First-principles data

Fr2MgF4 in #139, (100) face, 10.5 Å thick film by PBEsol => surface energy γ 0.3 J/m²
CdSnO2 in P21/m, (110) surface, 8.3 Å film by r2SCAN => surface energy γ 0.4 J/m²
Sc6Te3SeS2 in #12, (010) face, 5.8 Å thick film by r2SCAN => surface energy γ 0.9 J/m²
Mg5Cu4Zn in P4/mmm, (110) surface, 8.8 Å film by r2SCAN => surface energy γ 1.0 J/m²
Si4CGe3 in #121, (100) face, 13.1 Å thick film by HSE06 (remark: doubtful: it includes the strain energy of another functional's geometry) => surface energy γ 1.5 J/m²
AgCuHgSiS4 in I-4, (100) surface, 5.5 Å film by LDA (remark: doubtful: it includes the strain energy of another functional's geometry) => surface energy γ 0.7 J/m²
BiF2Cl in Cmcm, (001) surface, 14.3 Å film by PBEsol => surface energy γ 0.3 J/m²
Sr2Au2PAs in P-6m2, (11-20) surface, 11.0 Å film by r2SCAN+SOC (remark: doubtful: it includes the strain energy of another functional's geometry) => surface energy γ 0.9 J/m²
CaWO4 in I41/a, (101) surface, 4.7 Å film by PET-OMAD-S (machine-learned potential) => surface energy γ 0.5 J/m²
Heusler ScCu2Al, (110) face, 6.5 Å thick film by SOGGA => surface energy γ 1.8 J/m²
Fe2Co2Ni in #160, (11-20) face, 7.4 Å thick film by HSE12s (remark: doubtful: it includes the strain energy of another functional's geometry) => surface energy γ 1.4 J/m²
Ag2Cu3 in #123, (100) face, 9.8 Å thick film by PBEsol => surface energy γ 1.5 J/m²
Y5RuCu4 in #123, (101) face, 10.0 Å thick film by r2SCAN+SOC (remark: doubtful: it includes the strain energy of another functional's geometry) => surface energy γ 1.5 J/m²
TlCdSbCl6 in #149, (11-20) face, 10.2 Å thick film by HSE06 => surface energy γ 0.1 J/m²
FeCo3Pd2 in #164, (10-10) face, 4.5 Å thick film by r2SCAN => surface energy γ 1.9 J/m²
In4NP3 in #156, (11-20) face, 8.0 Å thick film by PBEsol+D3 (remark: doubtful: it includes the strain energy of another functional's geometry) => surface energy γ 0.7 J/m²